Task: estimate the r²SCAN result for the (011) surface plane of breyite (calcium metasilicate) (top layer O, then CaO2).
Answer: outward displacement of the outermost O atoms relative to the slab centre -0.02 Å

Q: What does r²SCAN give for a (010)-oriented orthorhombic Y2Mg surface (Cmcm, No. 63) (top layer Mg, then Y)?
A: The outward displacement of the outermost Mg atoms relative to the slab centre is 0.07 Å.

Task: estimate the r²SCAN result for a (001)-oriented triclinic K3NS2O6·H2O surface (P-1, No. 2) (top layer H, then KO).
Answer: outward displacement of the outermost H atoms relative to the slab centre -0.42 Å

Task: estimate the r²SCAN+rVV10 result for a (100)-oriented orthorhombic CdZn4Te4Se surface (Imm2, No. 44) (top layer CdZn4Te4Se, then CdZn4Te4Se).
Answer: outward displacement of the outermost Te atoms relative to the slab centre 0.21 Å, outward displacement of the outermost Zn atoms relative to the slab centre -0.53 Å, outward displacement of the outermost Se atoms relative to the slab centre 0.16 Å and outward displacement of the outermost Cd atoms relative to the slab centre -0.56 Å

Q: What does r²SCAN give for a (100)-oriented cubic WMo surface (Fd-3m, No. 227) (top layer a half layer of WMo, then WMo)?
A: The outward displacement of the outermost Mo atoms relative to the slab centre is -0.27 Å and the outward displacement of the outermost W atoms relative to the slab centre is -0.28 Å.

Q: What does r²SCAN give for a (111)-oriented bixbyite dysprosium(III) oxide surface (top layer 3 O, then 3 O and 3 O)?
A: The outward displacement of the outermost O atoms relative to the slab centre is -0.08 Å.

Q: What does r²SCAN give for a (010)-oriented monoclinic Sm2(CN2)3 surface (C2/m, No. 12) (top layer Sm2(CN2)3, then Sm2(CN2)3)?
A: The outward displacement of the outermost Sm atoms relative to the slab centre is -0.17 Å.

Task: estimate the r²SCAN+rVV10 result for a (101)-oriented monoclinic Ba4WN4Cl2 surface (P2_1/m, No. 11) (top layer Cl (out of BaCl), then a half layer of Ba, Ba (out of BaCl) and BaN2Cl).
Answer: outward displacement of the outermost Cl atoms relative to the slab centre -0.17 Å

Task: estimate the r²SCAN+rVV10 result for a (100)-oriented NaCl-type mercuric telluride surface (top layer HgTe, then HgTe).
Answer: outward displacement of the outermost Te atoms relative to the slab centre 0.09 Å and outward displacement of the outermost Hg atoms relative to the slab centre -0.07 Å

Q: What does r²SCAN+rVV10 give for a (01-2)-oriented triclinic GeVTe3 surface (P-1, No. 2) (top layer Te, then Ge)?
A: The outward displacement of the outermost Te atoms relative to the slab centre is 0.00 Å.

Q: What does r²SCAN give for a (010)-oriented orthorhombic Sr6Co(CN2)2N3 surface (P2_12_12, No. 18) (top layer a half layer of N, then C)?
A: The outward displacement of the outermost N atoms relative to the slab centre is -0.54 Å.

Task: estimate the r²SCAN result for a (110)-oriented orthorhombic UOsB4 surface (Cmmm, No. 65) (top layer 2 B, then U).
Answer: outward displacement of the outermost B atoms relative to the slab centre -0.11 Å

Task: estimate the r²SCAN result for a (100)-oriented orthorhombic Dy2ZrS5 surface (Pnma, No. 62) (top layer a half layer of Zr2S2, then 2 S).
Answer: outward displacement of the outermost S atoms relative to the slab centre -0.03 Å and outward displacement of the outermost Zr atoms relative to the slab centre -0.57 Å

Q: What does r²SCAN give for a (10-10)-oriented trigonal ScMgAu2Zn2 surface (P-3m1, No. 164) (top layer AuZn, then ScMg)?
A: The outward displacement of the outermost Zn atoms relative to the slab centre is 0.01 Å and the outward displacement of the outermost Au atoms relative to the slab centre is -0.12 Å.

Q: What does r²SCAN give for a (100)-oriented tetragonal PtGaCrO6 surface (P4_2nm, No. 102) (top layer 3 O, then PtGaCr)?
A: The outward displacement of the outermost O atoms relative to the slab centre is 0.10 Å.

Task: estimate the r²SCAN result for a (10-11)-oriented rhombohedral LaMo6Se8 surface (R-3, No. 148) (top layer a half layer of La, then Se).
Answer: outward displacement of the outermost La atoms relative to the slab centre -1.58 Å

Task: estimate the r²SCAN result for the (20-1) surface plane of monoclinic potassium molybdate(VI) (K2MoO4) (C2/m, No. 12) (top layer K, then O).
Answer: outward displacement of the outermost K atoms relative to the slab centre -0.18 Å

Q: What does r²SCAN give for the (11-20) surface of NiAs-type PtBi (P63/mmc) (ending in PtBi over PtBi)?
A: The outward displacement of the outermost Bi atoms relative to the slab centre is 0.04 Å and the outward displacement of the outermost Pt atoms relative to the slab centre is -0.34 Å.

Task: estimate the r²SCAN result for the (101) surface of D022 VAl3 (I4/mmm) (ending in half a plane of Al over Al and V).
Answer: outward displacement of the outermost Al atoms relative to the slab centre -0.12 Å

Q: What does r²SCAN give for a (0001)-oriented hexagonal Ca3Ir(CN)3 surface (P6_3/m, No. 176) (top layer Ca3Ir(CN)3, then Ca3Ir(CN)3)?
A: The outward displacement of the outermost Ca atoms relative to the slab centre is -0.13 Å, the outward displacement of the outermost Ir atoms relative to the slab centre is -0.08 Å, the outward displacement of the outermost C atoms relative to the slab centre is 0.10 Å and the outward displacement of the outermost N atoms relative to the slab centre is 0.04 Å.

Task: estimate the r²SCAN result for a (100)-oriented cubic Nb3Ir surface (Pm-3n, No. 223) (top layer a half layer of Nb, then Nb2Ir).
Answer: outward displacement of the outermost Nb atoms relative to the slab centre -0.17 Å

Q: What does r²SCAN give for the (100) surface plane of monoclinic KLYF (KLiYF5) (P2_1/c, No. 14) (top layer KF, then F)?
A: The outward displacement of the outermost K atoms relative to the slab centre is -0.12 Å and the outward displacement of the outermost F atoms relative to the slab centre is 0.17 Å.

Q: What does r²SCAN+rVV10 give for a (0001)-oriented CaAl2Si2-type BaMg2As2 surface (top layer Mg, then As)?
A: The outward displacement of the outermost Mg atoms relative to the slab centre is -0.15 Å.

Q: What does r²SCAN give for a (20-1)-oriented monoclinic Ni2CoSe4 surface (C2/m, No. 12) (top layer Se, then Ni)?
A: The outward displacement of the outermost Se atoms relative to the slab centre is 0.00 Å.

Q: What does r²SCAN give for a (110)-oriented tetragonal Ba3Nb5O15 surface (P4/mbm, No. 127) (top layer a half layer of Ba, then O)?
A: The outward displacement of the outermost Ba atoms relative to the slab centre is 0.02 Å.

Q: What does r²SCAN+rVV10 give for a (118)-oriented tetragonal Bi3O2S3 surface (I4/mmm, No. 139) (top layer S, then Bi, Bi and O2S2)?
A: The outward displacement of the outermost S atoms relative to the slab centre is -0.10 Å.

Q: What does r²SCAN give for a (010)-oriented double perovskite Sr2TmSbO6 surface (top layer O, then O and SrO)?
A: The outward displacement of the outermost O atoms relative to the slab centre is -0.35 Å.

Task: estimate the r²SCAN+rVV10 result for the (001) surface plane of monoclinic zinc azide (Zn(N3)2) (P2_1/c, No. 14) (top layer N, then N, N (out of 3 N), N, 2 N (out of 3 N), Zn and N).
Answer: outward displacement of the outermost N atoms relative to the slab centre -0.01 Å

Q: What does r²SCAN give for a (100)-oriented orthorhombic Na5VO5 surface (Pbcm, No. 57) (top layer a half layer of Na2O2, then 2 O)?
A: The outward displacement of the outermost O atoms relative to the slab centre is -0.26 Å and the outward displacement of the outermost Na atoms relative to the slab centre is -0.28 Å.

Q: What does r²SCAN+U give for a (001)-oriented triclinic AlVO3 surface (P-1, No. 2) (top layer V, then 3 O)?
A: The outward displacement of the outermost V atoms relative to the slab centre is -0.47 Å.

Task: estimate the r²SCAN result for the (101) surface plane of tetragonal gadolinium vanadate (GdVO4) (I4_1/a, No. 88) (top layer Gd, then O).
Answer: outward displacement of the outermost Gd atoms relative to the slab centre -0.34 Å

Q: What does r²SCAN give for the (110) surface plane of monoclinic AgSnO(PO4) (C2/c, No. 15) (top layer Ag, then O and OP)?
A: The outward displacement of the outermost Ag atoms relative to the slab centre is -0.31 Å.